Calculated properties

1. α-cristobalite SiO₂(101) slab with 4.9 single Si–OH groups per square nanometer of surface, reaction O-H* + BCl3 + H2O → O-BCl2* + HCl + H2O (first ligand exchange), simulation cell of area 1.63 nm²: transition-state theory on RPBE//r2SCAN+rVV10 (remark: r2SCAN+rVV10 missed its lab check on barriers) log10 of the rate constant of crossing the barrier in s⁻¹ (from an intermediate, 100 °C) 11.0, log10 of the rate constant of crossing the barrier in s⁻¹ (from an intermediate, 200 °C) 11.6, log10 of the rate constant of crossing the barrier in s⁻¹ (from an intermediate, 300 °C) 12.1
2. β-Si₃N₄(0001) with a mixed termination of 6.0 NH₂ nm⁻² and 6.0 NH nm⁻², etch step (*N)2(*NH)Si(SH) + HCl(g) → (*N)2(*NH)SiCl + H2S(g) (HCl replacing SH), in-plane cell area of 1.50 nm²: transition-state theory on RPBE//r2SCAN+rVV10 (remark: r2SCAN+rVV10 missed its lab check on barriers; a higher saddle may lie on the way; a lower path may exist; a proton is already shared or passed in the adsorbed state; the saddle may be that of another motion) log10 of the rate constant of crossing the barrier in s⁻¹ (from the adsorbed state, 25 °C) -14.2, log10 of the rate constant of crossing the barrier in s⁻¹ (from the adsorbed state, 250 °C) -2.0, log10 of the rate constant of crossing the barrier in s⁻¹ (from the adsorbed state, 600 °C) 4.6
3. hydroxylated anatase-phase TiO₂ (001), terminal OH site density 4.7 per nm², reaction O-H* + TiCp(OMe)3 → O-Ti(C5H5)(OMe)2* + MeOH (first ligand exchange), surface supercell of 1.28 nm²: transition-state theory on rev-vdW-DF2//r2SCAN+rVV10 (remark: r2SCAN+rVV10 missed its lab check on barriers; a higher saddle may lie on the way; a lower path may exist; the products lie above the transition state) log10 of the rate constant of crossing the barrier in s⁻¹ (from the adsorbed state, 100 °C) 11.0, log10 of the rate constant of crossing the barrier in s⁻¹ (from the adsorbed state, 200 °C) 11.5, log10 of the rate constant of crossing the barrier in s⁻¹ (from the adsorbed state, 300 °C) 11.8, log10 of the rate constant of crossing the barrier in s⁻¹ (from the adsorbed state, 400 °C) 12.0
4. (2×1) Si(100) with one hydrogen atom chemisorbed on each atom of the surface dimers, etch step (*Si)2(*SiH)SiH + HCl(g) → (*Si)2SiHCl + *SiH2 (HCl breaking the Si-Si dimer bond; biaxially strained by +2%), in-plane cell area of 1.23 nm²: transition-state theory on HSE06-D3(BJ)//r2SCAN+rVV10 with a CCSD(T) cluster correction (remark: r2SCAN+rVV10 missed its lab check on barriers) log10 of the rate constant of crossing the barrier in s⁻¹ (from the adsorbed state, 25 °C) -15.3, log10 of the rate constant of crossing the barrier in s⁻¹ (from the adsorbed state, 250 °C) -3.6
5. hydroxylated rutile SnO₂(110) with 4.7 terminal OH and 4.7 μ-OH per nm², reaction O-H* + SnMe4 → O-SnMe3* + CH4 (first ligand exchange), surface supercell of 1.29 nm²: transition-state theory on ωB97M-V//r2SCAN+rVV10 (remark: r2SCAN+rVV10 missed its lab check on barriers; sensitive to the slab's thickness) log10 of the rate constant of crossing the barrier in s⁻¹ (from the adsorbed state, 100 °C) -4.4, log10 of the rate constant of crossing the barrier in s⁻¹ (from the adsorbed state, 200 °C) -0.9, log10 of the rate constant of crossing the barrier in s⁻¹ (from the adsorbed state, 300 °C) 1.4, log10 of the rate constant of crossing the barrier in s⁻¹ (from the adsorbed state, 400 °C) 3.1
6. germanium (100)-(2×1) surface passivated with one SH and one H per dimer, SH groups in a line on one side of the dimer row, reaction S-H* + Si2Cl6 → S-Si(SiCl3)Cl2* + HCl (first ligand exchange; SiCl3 = trichlorosilyl), surface supercell of 1.28 nm²: transition-state theory on ωB97M-V//r2SCAN+rVV10 (remark: r2SCAN+rVV10 missed its lab check on barriers) log10 of the rate constant of crossing the barrier in s⁻¹ (from the adsorbed state, 300 °C) 4.2, log10 of the rate constant of crossing the barrier in s⁻¹ (from the adsorbed state, 400 °C) 5.3
7. hydroxylated m-HfO₂(001) with 7.6 bridging OH per nm², reaction O-H* + O-SiCl3* → (O)2SiCl2* + HCl (later ligand exchange; following O-H* + SiCl4 → O-SiCl3* + HCl; the grafted Si is bonded to two O and one OH of the surface), simulation cell of area 1.06 nm²: transition-state theory on r2SCAN+rVV10 (remark: this method missed its lab check on barriers; the forward barrier counts from a state in which a bond has already changed; the products lie above the transition state) log10 of the rate constant of crossing the barrier in s⁻¹ (from an intermediate, 100 °C) 2.7, log10 of the rate constant of crossing the barrier in s⁻¹ (from an intermediate, 200 °C) 4.9, log10 of the rate constant of crossing the barrier in s⁻¹ (from an intermediate, 300 °C) 6.3, log10 of the rate constant of crossing the barrier in s⁻¹ (from an intermediate, 400 °C) 7.3
8. α-Al₂O₃(0001) bearing 15.3 bridging OH per nm² (hydroxylated), reaction O-H* + O-Ga(OH)2* → (O)2Ga(OH)* + H2O (condensation; following O-H* + GaMe3 → O-GaMe2* + CH4 and then O-GaMe2* + H2O → O-GaMe(OH)* + CH4 and then O-GaMe(OH)* + H2O → O-Ga(OH)2* + CH4; the grafted Ga is bonded to one O and one OH of the surface), simulation cell of area 1.37 nm²: transition-state theory on HSE06-D3(BJ)//r2SCAN+rVV10 (remark: not checked against measurements; the products lie above the transition state) log10 of the rate constant of crossing the barrier in s⁻¹ (100 °C) 2.2, log10 of the rate constant of crossing the barrier in s⁻¹ (200 °C) 4.4, log10 of the rate constant of crossing the barrier in s⁻¹ (300 °C) 5.8, log10 of the rate constant of crossing the barrier in s⁻¹ (400 °C) 6.8
9. OH/H-terminated Si₀.₅Ge₀.₅(100) (OH on Si and H on Ge in each dimer, alternating sides of the row), etch step (*GeH)(*Si)2Si(OH) + HF(g) + HF(g) → (*GeH)(*Si)2SiF + HF(g) + H2O(g) (HF replacing OH, with a second HF as the proton's relay), initial d(Si–O) = 1.66 Å, d(Si–Si) = 2.35 and 2.36 Å, d(Si–Ge) = 2.47 Å at the reacting Si, 1.66 Å bond cleaved, 1.22 nm² supercell: transition-state theory on rev-vdW-DF2//r2SCAN+rVV10 (remark: r2SCAN+rVV10 missed its lab check on barriers; one random arrangement of the alloy; the products lie above the transition state) log10 of the rate constant of crossing the barrier in s⁻¹ (from the adsorbed state, 25 °C) -2.3, log10 of the rate constant of crossing the barrier in s⁻¹ (from the adsorbed state, 250 °C) 3.7, log10 of the rate constant of crossing the barrier in s⁻¹ (from the adsorbed state, 600 °C) 6.8